According to harmonic transition-state theory on optB88-vdW//rev-vdW-DF2, the Rh(CH2CHCH2)(CO)2* → Rh(CH2CHCH)(CO)2* + H* step on RhSi(011) with Si termination, MnP prototype, axes b < a < c, and 20.2 Rh per nm² preadsorbed (lateral cell area: 1.58 nm²) (remark: the same calculation in rev-vdW-DF2 missed its lab check on clean surfaces' barriers; the barrier may be too high, as the path starts above the reactants' lowest state; may be too fast, as any rise to the separated fragments isn't counted) has a common logarithm of the reaction probability per molecule striking the surface from the gas at 300 °C of 0.0.
At the r2SCAN level, a Zn atom (bonded to 4 O; 2.30 Å from the defect) at an O vacancy (charge +2; the missing O was bonded to 1 In, 1 Ga and 1 Zn; nearest metals Ga at 2.0 Å, Zn at 2.3 Å, In at 2.8 Å, Ga at 3.1 Å and Zn at 3.1 Å) in a-In–Ga–Zn–O with cation ratio In:Ga:Zn = 1:4:1 (remark: not checked against measurements; a learned potential made the glass; includes a lasting rearrangement of the glass; without the cell's charged background, about 0.2 eV higher per unit of positive charge; with the core hole its sign may differ) shows a Zn 1s XPS binding energy shift (initial-state approximation) referenced to the mean of all Zn sites in the defect-free film of 0.34 eV and an initial-state zinc 1s core-electron binding energy minus that of the same atom without the defect of -0.16 eV.
According to HSE06, Sc on Zr's site next to Ta on Zr's site in monoclinic ZrO2 (space group P21/c) (charge -1, spin 1/2, about C1 symmetry, nucleus: Sc with 7 O at 2.07 to 2.36 Å, part of the defect, 3.27 Å from the atom with the most spin) (remark: not checked against measurements) has a ⁴⁵Sc quadrupolar coupling constant C_Q of -9.67 MHz and an asymmetry of the EFG tensor of 0.34.
At the LAK on r2SCAN geometries level, an O atom (bonded to 1 In, 1 Ga and 1 Zn; 2.94 Å from the defect) at an O vacancy (charge 0; the missing O was bonded to 2 In and 1 Ga; nearest metals In at 1.3 Å, In at 1.8 Å, Ga at 2.9 Å, Zn at 3.3 Å and Zn at 3.5 Å) in a-In–Ga–Zn–O with cation ratio In:Ga:Zn = 1:3:2 (remark: such values missed their lab check; a learned potential made the glass) shows a ¹⁷O quadrupole coupling constant (C_Q) of 4.27 MHz.
At the DD-PBE0 on HSE06 geometries level, a hydrogen interstitial adjacent to gallium substituting for magnesium (H_{i}–Ga_{Mg}) in magnesium oxide MgO (charge +1, spin 1/2, about C4v symmetry, nucleus: Mg with 6 O at 2.08 to 2.12 Å, 4.46 Å from the atom with the most spin, mean of 4 alike) (remark: this charge is never the stable one; the isotropic part lacks core polarization) shows an A_iso(²⁵Mg) of -2.99 MHz and an anisotropic ²⁵Mg hyperfine coupling constant b (A∥ = a + 2b) of -0.26 MHz.
According to TASK on r2SCAN geometries, cubic SrTiO3 (Pm-3m) with Nb on 6.25% of the Ti sites (1.0×10²¹ cm⁻³) (periodic array of neutral dopants, at the undoped r2SCAN lattice, no spin-orbit coupling) (remark: the same calculation in HSE06 missed its lab check; forms that distort the whole host were lower) has a calculated band gap change of the undoped host at the same electron concentration in a jellium background of 0.101 eV, an electron optical effective mass (undoped host, same electron concentration, jellium background) of 0.763 m₀ and an unscreened free-carrier plasma energy of the undoped crystal with as many electrons and a uniform neutralising background of 1.38 eV.
According to r2SCAN+rVV10, an O atom (in C12H21O2Ti; bonded to C and Ti; accepting an H bond from O; one of 2 alike) of the adsorbed product of the step O-H* + Ti(C5Me5)(OMe)3 → O-Ti(C5Me5)(OMe)2* + MeOH on hydroxylated anatase TiO2(001) surface (4.7 terminal OH/nm²) (surface coverage 0.78 nm⁻²) (remark: the real surface's full reconstruction is left out; the product may have lower forms) has a d(O–C) of 1.41 Å, a d(O–Ti) of 1.85 Å, an accepted H-bond length (H···acceptor, O donor) of 2.09 Å and a height h above the top non-H atom of the adsorbate-free slab of 1.9 Å.
At the optB88-vdW//rev-vdW-DF2 level, the reaction HCOOH* → CHOH* + O* on Ir(211) precovered with 1.6 hfac per nm² (1.82 nm² cell, hfac: hexafluoroacetylacetonate) (remark: the same calculation in rev-vdW-DF2 missed its lab check on clean surfaces' barriers) shows an intrinsic activation energy of the surface step, from the adsorbed reactant of 0.95 eV and a reverse E_a relative to isolated adsorbed products of 1.00 eV.
At the r2SCAN ΔSCF on r2SCAN+rVV10 geometries level, a C atom (bonded to 2 H and 2 C; one of 2 alike) of intact adsorbed BuNH2 on bare, unpassivated (100) TiN (surface coverage 0.86 nm⁻²) (remark: not checked against measurements) shows an initial-state part of the C 1s shift (relative to C bonded to 2 H and 2 C in gaseous BuNH2, a mean over 2 such atoms, after adding the adsorbate-free surface's work function) of 0.72 eV.
According to r2SCAN+rVV10, the reaction HF(g) → F(surface) + 1/2 H2(g) on F adsorbed on clean Au(100), coverage 3.0 nm⁻² (A = 1.34 nm² per surface cell) (remark: this method missed its lab check) has a cumulative average reaction energy up to this coverage, starting from zero of 0.55 eV.
According to r2SCAN, an O atom (bonded to 2 Ga and 1 Zn; 3.77 Å from the defect) at interstitial H (charge -1; as a hydroxyl; nearest metals Zn at 2.5 Å, In at 2.6 Å, In at 2.7 Å, In at 2.7 Å and In at 2.7 Å) in amorphous InGaZnO4 (cooled at 3 K/ps) (remark: not checked against measurements; a learned potential made the glass; metals trap two of the electrons, and in HSE06 such forms are almost never as stable as charge +1; includes a lasting rearrangement of the glass; without the cell's charged background, about 0.2 eV higher per unit of positive charge; with the core hole its sign may differ) has an O 1s XPS binding energy shift (initial-state approximation) referenced to the mean of all O sites in the defect-free film of -0.20 eV and an initial-state oxygen 1s core-electron binding energy minus that of the same atom without the defect of -0.23 eV.
At the ωB97M-V/SMD//B3LYP-D4 with no outer waters level, the aqueous [Al(C6H4O2)3]³⁻ ion (octahedral, singlet, ligand bound by 6 phenolic O; ligand, in any protonation state: catecholate) shows a HOMO energy of -6.917 eV, a lowest unoccupied molecular orbital (LUMO) energy (state may be diffuse) of 0.933 eV, a continuum solvation energy of -1452.8 kJ/mol and a dipole moment μ about the centre of mass of 0.06 D.
According to PBEsol, the band of the Si-N stretch of NH2 bonded to Si (2 modes per cell) on amorphous Si2N2O with 1.7 NH2/nm², 3.4 OH/nm² and 3.4 NH/nm² (A_cell = 1.2 nm²) (remark: one small patch, and a learned potential made the glass) has a d_avg of the bonds involved in the stretching mode of 1.714 Å.
According to binary-encounter-Bethe (BEB) theory on G0W0 levels//ωB97X-D3(BJ), gaseous InClI2 (name: chlorodiiodoindium) (remark: not checked against measurements) has a total cross section for ionization by electron impact at 12 eV of 1.33 Å², a total cross section for ionization by electron impact at 15 eV of 4.66 Å², a total cross section for ionization by electron impact at 20 eV of 9.16 Å², a total cross section for ionization by electron impact at 30 eV of 14.3 Å², a total cross section for ionization by electron impact at 50 eV of 17.6 Å² and a total cross section for ionization by electron impact at 70 eV of 17.7 Å².
According to r2SCAN+rVV10, a substrate-free film of 10 cation planes cut parallel to (110) from a halite-type AlN crystal (Fm-3m) (5 adsorbed H2O per face in a 2×2 cell (46 Å²)) (remark: not checked against measurements; some molecules are loosely bound and turn easily; sensitive to the arrangement of H; the k-mesh can miss a band edge) has an electron affinity (EA) based on the bulk conduction band edge, averaged over the top and bottom surfaces of -2.62 eV.
At the LC-ωPBE-D3(BJ)/SMD//B3LYP-D4 level, NH3-mediated water attack that cleaves the Si–C bond of Si(OH)2F-CH3 (a molecular model of a low-κ organosilicate) in aqueous solution (plus 3 explicit H2O, etchant conc. 1 M, proceeding associatively) (remark: this method missed its lab check) shows a largest free energy barrier at 25 °C measured from the reactants or any preceding minimum of 157.3 kJ/mol and a base-10 logarithm of the per-bond Eyring rate in s⁻¹ at 25 °C and an etchant concentration of 1 mol L⁻¹ of -14.8.
At the r2SCAN level, rhenium substituting for zirconium (Re_{Zr}) in zirconium nitride ZrN (space group Fm-3m, No. 225) (chemical-potential range limited by precipitation of the pure elements or by vacancies forming spontaneously, without other compounds as competing phases) (remark: not checked against measurements) shows a Re impurity formation energy in the Zr-rich limit, referenced to bulk Re of 4.58 eV and a Re impurity formation energy in the N-rich limit, referenced to bulk Re of 2.37 eV.
At the r2SCAN-D4//ωB97X-D3(BJ) level, the gas-phase ligand exchange SiH(CH3)2(N(CH3)2) + SiH4 → SiH2(CH3)(N(CH3)2) + SiH3CH3 (remark: not checked against measurements) shows a Δ_rH(298 K) of 6.7 kJ/mol.
According to r2SCAN, a Zn atom (bonded to 4 O; to 5 O without the defect; 3.84 Å from the defect) at an O vacancy (charge +2; the missing O was bonded to 2 In and 2 Zn; nearest metals Zn at 1.7 Å, In at 2.2 Å, In at 2.3 Å, Zn at 2.9 Å and Zn at 3.2 Å) in a-In-Zn-O (cation ratio In:Zn = 1:2) (remark: not checked against measurements; a learned potential made the glass; without the cell's charged background, about 0.2 eV higher per unit of positive charge; with the core hole its sign may differ) has a Zn 1s XPS binding energy shift (initial-state approximation) referenced to the mean of all Zn sites in the defect-free film of 0.09 eV and an initial-state zinc 1s core-electron binding energy minus that of the same atom without the defect of 0.27 eV.
At the HSE06-D3(BJ)//r2SCAN+rVV10 level, the etch step (*Ge)2(*GeH)Ge• + PF5(g) → (*Ge)2(*GeH)GeF + PF4(g) (the dangling bond taking F from PF5) on Ge(100)-(2×1):H with one H per dimer atom (1.28 nm² slab model) (remark: its k-points omit Γ, so the gap may be too wide) shows a calculated band gap of the thin slab before the reaction step, including surface states of 1.09 eV, a slab valence band maximum (VBM) including surface states, relative to vacuum, before reaction of -5.11 eV and an energy of the lowest unoccupied state of the initial slab, referenced to vacuum of -4.02 eV.
At the RPBE//rev-vdW-DF2 level, the reaction CpH* → (Cp)* + H* on Al-terminated D023-ZrAl3(110) (remark: not checked against measurements) shows a reaction energy with each species adsorbed separately of -0.18 eV.
At the r2SCAN level, an O atom (bonded to 4 In at 2.11 to 2.49 Å) (the higher in coupling of 2 such) in a-In-Zn-O (cation ratio In:Zn = 5:1) (sample 5, generated by quenching, no defect introduced) (remark: such values missed their lab check; a learned potential made the glass) shows a ¹⁷O quadrupole coupling constant (C_Q) of 2.96 MHz and an asymmetry η_Q of the quadrupole coupling tensor of 0.30.
According to ωB97M-V/SMD//B3LYP-D4, the intermediate in aqueous HCl cleavage of the Ti-N bond of TiF3-NH2, a cluster model of an oxidised Ti nitride surface (3 further explicit waters, etchant at 1 mol/L, its parts already together, a path on which the metal first binds the new group; at this point: with the bond whole and a new group other than water on the metal) has a Wiberg bond index of the Ti–N bond to the leaving group of 0.37, an intrinsic atomic orbital partial charge on the central titanium atom of 1.52 e and an IAO charge on the leaving N of -0.77 e.
According to r2SCAN, an In atom (bonded to 6 O; 3.32 Å from the defect) at an O vacancy holding one H (charge -1; as H on metal; the missing O was bonded to 3 In; nearest metals In at 1.7 Å, In at 1.9 Å, In at 2.2 Å, In at 3.3 Å and In at 3.7 Å) in a-In-Zn-O (cation ratio In:Zn = 2:1) (remark: such values missed their lab check, which had only other elements; a learned potential made the glass; it may ionize in a larger cell; metals trap two of the electrons, and in HSE06 such forms are almost never as stable as charge +1) has a ¹¹⁵In C_Q of 187 MHz and an asymmetry η_Q of the quadrupole coupling tensor of 0.76.
According to r2SCAN-D4//ωB97X-D3(BJ), the gas-phase protolysis RhCl(CO)2 + PH3 → Rh(PH2)(CO)2 + HCl (remark: the same calculation in ωB97M-V missed its lab check on transition metals' reaction enthalpies) has a Δ_rH(298 K) of 37.5 kJ/mol.
According to r2SCAN ΔSCF on r2SCAN+rVV10 geometries, a C atom (bonded to H, 2 C and Co; one of 5 alike) of intact adsorbed CoCp(CO)2 on clean β-Si3N4(0001) slab (surface coverage 0.67 nm⁻²) (remark: its lab check passed, but had no case like this; the surface is metastable, as it has a lower form) has a C 1s core-level binding energy (CLBE, from the surface's pre-adsorption vacuum level, aligned to one measured peak) of 290.37 eV.
At the BEEF-vdW on rev-vdW-DF2 geometries level, an ordered monolayer of the carboxylic acid C12H24O2 (R-COOH → RCOO* + ½ H2, R = undecyl) on pristine (110) face of RuAl (5.32 molecules/nm², 2 per cell) (remark: this kind of calculation missed its lab check; r2SCAN+rVV10's magnetism here may be an artefact; such changes were mostly too negative) shows a change in work function after coating (Δφ) of -1.40 eV.
At the RPBE on rescaled r2SCAN geometries level, a pair of substitutional nickel (replacing copper) and interstitial carbon atoms in Cu (space group Fm-3m, No. 225) (108-site cell, d_pair = 4.03 Å, 1 host neighbor in common, CN(C–Cu) = 6) (remark: not checked against measurements; may not be converged with the k-mesh) shows an E_b (positive if bound) of -0.007 eV.
According to HSE06, W on Hf's site next to Y on Hf's site in monoclinic HfO2 (space group P21/c) (in its lowest form at each charge) (remark: not checked against measurements) has an ε(0/-1) − E_v of 3.71 eV, a pressure coefficient of the energy separation from the VBM up to the (0/-1) level of 14 meV/GPa and a linear pressure coefficient of E_CBM − ε(0/-1) of -14 meV/GPa.
According to HSE06 ΔSCF, an O atom (bonded to 1 Ga at 1.84 Å, 1 Zn at 1.96 Å and 1 In at 2.05 Å; 1.5 Å from the defect's centre; 5.9 Å into the amorphous In3GaZn2O8 from the interface) at an O vacancy (charge 0; 6.8 Å into the amorphous In3GaZn2O8 from the interface) in a stack of amorphous Al2O3 on an amorphous In3GaZn2O8 substrate (remark: atoms' shifts narrowly missed their lab check; one small model of the interface; includes a wider rearrangement of the stack; atoms move off their sites) has an O 1s binding energy shift relative to the average inside the defect-free amorphous In3GaZn2O8 of -0.04 eV.
According to HSE06-D3(BJ)//r2SCAN+rVV10, the reaction AsH2C(CH3)3(g) + Cl* → AsHC(CH3)3* + HCl(g) (exchange with a surface group; the molecule's H atom bonds to the surface group's Cl atom, and the rest of the molecule stays on the surface) at a surface In atom on otherwise clean InP(001)-2×4 with mixed dimers (a neighbouring P bears H, 2.77 nm² cell) (remark: not checked against measurements; a higher saddle may lie on the way; the barrier may be largely the molecule's release from another site) has an E(TS) − E(adsorbed reactants) of 1.86 eV, an E_TS relative to the separated reactants of 0.72 eV, an E_a,rev (from adsorbed products) of 0.17 eV and an overall E_a (max. rise from any state to a later state, incl. desorption) of 1.92 eV.
At the HSE06 level, chromium substituting for cadmium (Cr_{Cd}) in cadmium telluride CdTe (spin-polarized, total moment 3 μB at charge state +1 and 4 μB at charge state 0) shows an ε(+1/0) − E_v of 0.04 eV and an E_c − ε(+1/0) of 1.47 eV.